Computed values

orthorhombic Sn₂In₆Ag₂AuCu₅ (space group Fmm2, #42); r²SCAN; mean bond length at the Cu site for 9-fold coordination 2.802 Å